Calculated properties

Cl2F4Rb3Rh (C2/m) / MS2 (remark: doubtful: it includes the strain energy of another functional's geometry) / formation energy: -2.1 eV/atom
MoO6RbTe (P312) / TM (remark: doubtful: it includes the strain energy of another functional's geometry) / formation energy: -1.6 eV/atom